Ni in fcc Rh (at the Σ5 (001) twist GB), substituting for Rh, 1.38 solute atoms per nm²; DFT-PBEsol (remark: the functionals differ on the solute's moment); nickel solute magnetic moment: 0.00 μ_B